r2SCAN+rVV10 gives monoclinic C8H7ClFNO (No. 9) a distance between the nearest hydrogen and nitrogen atoms of 1.03 Å, a distance between the nearest carbon and hydrogen atoms of 1.08 Å, a distance between the nearest carbon and oxygen atoms of 1.23 Å, a distance between the nearest carbon and fluorine atoms of 1.35 Å, a NN C–C separation of 1.38 Å and a distance between the nearest carbon and chlorine atoms of 1.77 Å. r2SCAN predicts that tetragonal Nb2MoCu (No. 123) has a distance between the nearest niobium and copper atoms of 2.74 Å and a distance between the nearest niobium and molybdenum atoms of 2.75 Å. r2SCAN gives YMoB3 (P21/m) a NN B–B separation of 1.78 Å, a distance between the nearest molybdenum and boron atoms of 2.29 Å and a distance between the nearest yttrium and boron atoms of 2.63 Å. r2SCAN predicts that orthorhombic MgFeIn4 (No. 51) has a distance between the nearest iron and indium atoms of 2.65 Å and a distance between the nearest magnesium and iron atoms of 2.82 Å.